bare monoclinic-phase HfO₂ (001) substrate, surface Hf atom (bonded to 5 O, and to F of the adsorbate; 1.4 Å below the adsorbate-free surface's top heavy atom) beside intact adsorbed CHF3, θ = 0.95 nm⁻² by HSE06 ΔSCF on r2SCAN+rVV10 geometries (remark: its lab check passed, but had no case like this; the surface is metastable, as it has a lower form; its calibration, in a metal, may not carry over; a bond of the surface opens; less sure for a transition metal in a compound) -> Hf 4f7/2 binding energy (referenced to the vacuum level of the adsorbate-free surface, calibrated to one measured line) 22.40 eV